Computed values

| Compound | System | Theory | Remark | Eb (positive = bound) vs. F_i at 5.1 Å depth in GaN, EF = E_CBM of GaN [eV] |
|---|---|---|---|---|
| nitrogen-vacancy–fluorine complex near the interface of HfO2-capped GaN(0001) | 1.5 Å inside GaN from interface 1, HfO2/GaN on the (0001) Ga face | DFT-r2SCAN | one site in one model; the defect moves or rebonds away from this site; includes a wider rearrangement of the stack; its depth differs with its charge; not checked against measurements | 1.58 |